First-principles data

With r2SCAN, we obtain for HfCuAu2 (space group No. 59) a mean Bader charge (Hf) of 1.89 e, a mean Bader charge (Cu) of 0.00 e and a mean Bader charge (Au) of -0.94 e.